DFT results

Task: estimate the rev-vdW-DF2 result for the loss of one H atom from adsorbed CH2CHCH2 to the Ru(0001) surface, leaving CH2CCH2* and H*.
Answer: C-H distance in the transition state (breaking bond) 1.62 Å, magnitude of the transition state's imaginary frequency (rigid slab) 803 cm-1, net Bader charge on the adsorbate in the transition state -0.43 e and zero-point correction to the forward barrier -0.09 eV

Q: What does rev-vdW-DF2 give for the reaction CH3CH2CH2CH3* → CH3CH2CH2CH2* + H* on Ir(211)?
A: The C-H distance in the transition state (breaking bond) is 1.52 Å, the magnitude of the transition state's imaginary frequency (rigid slab) is 792 cm-1, the net Bader charge on the adsorbate in the transition state is 0.09 e and the zero-point correction to the forward barrier is -0.09 eV.

Q: What does rev-vdW-DF2 give for the reaction Mo(EtCp)2* → Mo(cyclo[C(CH2CH2)CHCHCHCH])(EtCp)* + H* on Mo(110)?
A: The C-H distance in the transition state (breaking bond) is 1.55 Å, the magnitude of the transition state's imaginary frequency (rigid slab) is 1011 cm-1, the net Bader charge on the adsorbate in the transition state is -1.53 e and the zero-point correction to the forward barrier is -0.17 eV.

Task: estimate the rev-vdW-DF2 result for the loss of one H atom from adsorbed CHCHCHCO to the Rh(111) surface, leaving CCHCHCO* and H*.
Answer: C-H distance in the transition state (breaking bond) 1.56 Å, magnitude of the transition state's imaginary frequency (rigid slab) 770 cm-1, net Bader charge on the adsorbate in the transition state -0.64 e and zero-point correction to the forward barrier -0.11 eV